Crystal  Space group  Theory  Remark  Formation energy per atom [eV/atom]
tetragonal Pd4Ni3Ga  I4/mmm  MACE-MPA-0 (machine-learned potential)  -  -0.18
monoclinic CrMoIr2  P2/m  LDA  doubtful: it includes the strain energy of another functional's geometry  -0.25
W6Mn11C5  C2/m  PBE  -  -0.07
orthorhombic BaYLiSSe2  Cmcm  AM05  doubtful: it includes the strain energy of another functional's geometry  -1.99